formula, space group, theory, remark, energy of mixing from ScSe and PbSe in the Fm-3m structure [meV/atom]
cubic Sc3PbSe4, "Pm-3m, cubic", revPBE, doubtful: it includes the strain energy of another functional's geometry, 166.7